Calculated properties

DFT (LDA) predicts that WC-type niobium nitride has an electronic density of states near the Fermi level (within about 0.2 eV) of 0.120 states/eV per atom. DFT-PBEsol gives CoPd (P3m1) (+1.5% uniaxial strain along [1-100], other dimensions held) an electronic density of states near the Fermi level (within about 0.2 eV) of 0.954 states/eV per atom, a spin polarisation near the Fermi level of -67.98 %, a maximum local spin moment of 1.951 μB, a strain energy per atom of 2.905 meV atom⁻¹ and a stress along the uniaxial loading direction (positive for tension) of 4.814 GPa. Measurements on unstrained CoPd (phase not stated) find an ordered moment of 2 μB (for Co, neutron diffraction).